Simulation summary

Formula  Case  Functional  Mean nearest-neighbour distance [angstrom]  Geometric slab thickness excluding atomic radii [angstrom]  Minimum interatomic distance [angstrom]
m-ZrO2  (0 0 1)-oriented surface, 10.3 Å film  r²SCAN  2.023  10.00  1.975